r2SCAN+rVV10 gives amorphous Hf51Ti27Zr22 oxide (remark: a learned potential made the glass) a volumetric mass density of 7.177 g/cm³, an elastic modulus of 137 GPa, an average coordination number of the cations of 6.30, a mean bond length ⟨d⟩ of 2.076 Å and a formation energy relative to the pure elements of -3.59 eV/atom.

r2SCAN+rVV10 predicts that amorphous 62.2Al₂O₃-18La₂O₃-19.8MgO (mol%) (remark: a learned potential made the glass) has a volumetric mass density of 3.975 g/cm³, an elastic modulus of 114 GPa, an average coordination number of the cations of 5.02, a mean bond length ⟨d⟩ of 2.029 Å and a formation energy relative to the pure elements of -3.31 eV/atom.

r2SCAN+rVV10 predicts that amorphous 68.1Al₂O₃-31.9HfO₂ (mol%) (remark: a learned potential made the glass) has a volumetric mass density of 4.721 g/cm³, an elastic modulus of 162 GPa, an average coordination number of the cations of 4.99, a mean bond length ⟨d⟩ of 1.885 Å and a formation energy relative to the pure elements of -3.34 eV/atom.

r2SCAN+rVV10 predicts that amorphous Sb35As20Se45 (remark: a learned potential made the glass) has a volumetric mass density of 5.181 g/cm³, an elastic modulus of 21.0 GPa, an average number of nearest neighbors per atom of 2.69, a mean bond length ⟨d⟩ of 2.624 Å and a formation energy relative to the pure elements of -0.0923 eV/atom.

r2SCAN+rVV10 predicts that amorphous Zr85Hf15 oxide (remark: a learned potential made the glass) has a volumetric mass density of 6.076 g/cm³, an elastic modulus of 148 GPa, an average coordination number of the cations of 6.54, a mean bond length ⟨d⟩ of 2.126 Å and a formation energy relative to the pure elements of -3.68 eV/atom.

a learned potential gives amorphous Si67Al22Sr11 oxide a volumetric mass density of 2.569 g/cm³, a number density (ρN) of 68.42 atoms/nm³ and an average coordination number of the cations of 4.349.

r2SCAN+rVV10 predicts that amorphous Hf68Nb17Si15 oxide (remark: a learned potential made the glass) has a volumetric mass density of 7.350 g/cm³, an elastic modulus of 117 GPa, an average coordination number of the cations of 5.84, a mean bond length ⟨d⟩ of 2.030 Å and a formation energy relative to the pure elements of -3.43 eV/atom.

r2SCAN+rVV10 predicts that amorphous Ge₂₁S₇₉ (remark: a learned potential made the glass) has a volumetric mass density of 2.438 g/cm³, an elastic modulus of 10.4 GPa, an average number of nearest neighbors per atom of 2.42, a mean bond length ⟨d⟩ of 2.183 Å and a formation energy relative to the pure elements of -0.154 eV/atom.

r2SCAN+rVV10 predicts that amorphous 54.1In₂O₃-29.4Al₂O₃-16.5ZnO (mol%) (remark: a learned potential made the glass) has a volumetric mass density of 5.686 g/cm³, an elastic modulus of 107 GPa, an average coordination number of the cations of 5.10, a mean bond length ⟨d⟩ of 2.048 Å and a formation energy relative to the pure elements of -2.22 eV/atom.

r2SCAN+rVV10 gives amorphous 53HfO₂-25TiO₂-22SrO (mol%) (remark: a learned potential made the glass) a volumetric mass density of 6.885 g/cm³, an elastic modulus of 115 GPa, an average coordination number of the cations of 6.26, a mean bond length ⟨d⟩ of 2.194 Å and a formation energy relative to the pure elements of -3.58 eV/atom.

r2SCAN+rVV10 gives amorphous 57.1ZnO-27.9In₂O₃-15Al₂O₃ (mol%) (remark: a learned potential made the glass) a volumetric mass density of 5.659 g/cm³, an elastic modulus of 102 GPa, an average coordination number of the cations of 4.75, a mean bond length ⟨d⟩ of 2.029 Å and a formation energy relative to the pure elements of -2.00 eV/atom.

r2SCAN+rVV10 gives amorphous 51.4ZrO₂-11.7La₂O₃-19SiO₂-17.9BaO (mol%) (remark: a learned potential made the glass) a volumetric mass density of 5.066 g/cm³, an elastic modulus of 79.6 GPa, an average coordination number of the cations of 6.16, a mean bond length ⟨d⟩ of 2.296 Å and a formation energy relative to the pure elements of -3.52 eV/atom.

r2SCAN+rVV10 gives amorphous 73.8SiO₂-23.6ZrO₂-2.6P₂O₅ (mol%) (remark: a learned potential made the glass) a volumetric mass density of 2.782 g/cm³, an elastic modulus of 64.7 GPa, an average coordination number of the cations of 4.29, a mean bond length ⟨d⟩ of 1.729 Å and a formation energy relative to the pure elements of -3.06 eV/atom.

r2SCAN+rVV10 predicts that amorphous 19In₂O₃-35.7ZnO-27.4ZrO₂-17.9HfO₂ (mol%) (remark: a learned potential made the glass) has a volumetric mass density of 6.718 g/cm³, an elastic modulus of 117 GPa, an average coordination number of the cations of 5.54, a mean bond length ⟨d⟩ of 2.101 Å and a formation energy relative to the pure elements of -2.57 eV/atom.

DFT-r2SCAN gives amorphous Co64B26Si10 (remark: a learned potential made the glass) a volumetric mass density of 7.662 g/cm³, an average number of nearest neighbors per atom of 12.0, a mean bond length ⟨d⟩ of 2.368 Å and a formation energy relative to the pure elements of -0.0763 eV/atom.

r2SCAN+rVV10 predicts that amorphous Al₀.₇Hf₀.₃O₀.₈₂₅N₀.₅₅ (remark: a learned potential made the glass) has a volumetric mass density of 5.534 g/cm³, an elastic modulus of 163 GPa, an average coordination number of the cations of 4.64, a mean bond length ⟨d⟩ of 1.944 Å and a formation energy relative to the pure elements of -2.53 eV/atom.